First-principles data

| crystal | system | method | remark | energy of the transition state less that on the clean surface, both relative to the gas [eV] |
|---|---|---|---|---|
| the reaction Rh(C2H4)2(acac)* → Rh(CH3C(O)CHC(CH2)O)(C2H4)2* + H* on Rh(111) precovered with 15.9 Zn per nm² | 1.57 nm² cell, acac: acetylacetonate | RPBE//rev-vdW-DF2 | it binds differently on the clean surface | 1.90 |
| reaction Ru(Me-amd)2(CO)2* → Ru(Me-amd)2(CO)* + CO* on Al-terminated RuAl(100) precovered with 22.3 Ru per nm² | 1.61 nm² cell, Me-amd: N,N'-dimethylacetamidinate | r²SCAN+rVV10//rev-vdW-DF2 | the same calculation in rev-vdW-DF2 missed its lab check on clean surfaces' barriers; may include the slab's own magnetism; the program warned about an electronic state; the search may have missed a lower arrangement of the layer; it binds differently on the clean surface | -5.29 |